First-principles data

Compound; Theory; Remark; Result
PbHfxTi1−xO3 (x = 0.5)/CaZrxHf1−xO3 (x = 0.75) heterostructure, coherently strained to (001)-oriented PbHf0.5Ti0.5O3; a dielectric-dependent hybrid+SOC; this method failed a lab check: barrier for electrons; conduction band offset Ec(CaZr0.75Hf0.25O3) − Ec(PbHf0.5Ti0.5O3) 1.654 eV
KTaO3/LaAlxLu1−xO3 (x = 0.75) heterostructure, coherently strained to (001)-oriented LaAl0.75Lu0.25O3; a dielectric-dependent hybrid+SOC; -; "valence band offset Ev(KTaO3) − Ev(LaAl0.75Lu0.25O3) -0.511 eV; computed band gap Eg of KTaO3 3.865 eV; computed band gap Eg of LaAl0.75Lu0.25O3 5.942 eV"
a-Si0.8Al0.2O1.9/GaN interface; r2SCAN; a learned potential made the glass; "ρ (insulator) 2.261 g/cm³; high-frequency dielectric constant of the insulator 2.173"
Fe2B (101) [I4/mcm]/Ag (111) [Fm-3m] interface; r2SCAN+rVV10; -; "work of interfacial separation 2.52 J/m2; shortest interatomic distance across the interface 2.39 Å; contact potential difference Φ(Fe2B) − Φ(Ag) -0.26 eV"
Sc3RuC4 contact to c-BN (001); r2SCAN; -; interfacial energy γ 2.00 J/m2
ScPt (110) [Pm-3m] on top of GaP (110) [F-43m]; r2SCAN+rVV10 with HSE06 band edges; this method failed a lab check: a barrier's change between two metals on one substrate; "barrier height ΦBn 1.06 eV; barrier height ΦBp 1.16 eV"
amorphous Sc0.9Ta0.1O1.6 on 4H-SiC; r2SCAN with hybrid band edges; a learned potential made the glass; valence band offset Ev(4H-SiC) − Ev(Sc0.9Ta0.1O1.6) 2.19 eV
Pb on AlSb(001); r2SCAN with HSE06 band edges; "this method failed a lab check: a barrier's change between two contacts on one III–V crystal; this method failed a lab check: a barrier's change between two nitrides or other such compounds on Si or Ge"; "barrier height ΦBn 1.19 eV; barrier height ΦBp 0.38 eV"